Computed values

uncovered (100) face of copper, surface Cu atom (bonded to 8 Cu, and to O of the adsorbate; 0.1 Å above the adsorbate-free surface's top heavy atom; one of 2 alike) beside intact adsorbed acetylacetone (enol), areal coverage of 0.99 per square nanometer
functional: r²SCAN on r²SCAN+rVV10 geometries
Bader atomic charge q(Cu) in the electronic ground state: 0.18 e
Bader charge on core-ionised Cu, counting the hole's positive charge: 0.67 e
initial-state Cu 2p3/2 CLS range over like atoms (max − min): 0.05 eV